DFT results

trigonal Ag2Mn2TiSe6 (P-31m, no. 162)
functional: MACE-MPA-0 (machine-learned potential)
wavenumber of the lowest-lying optical phonon at the Brillouin zone centre (negative if imaginary): 38.70 cm⁻¹

trigonal InGeP (P3m1, no. 156), fixed AlGeP cell
functional: DFT (PBEsol)
conduction-band effective mass: 0.08 m0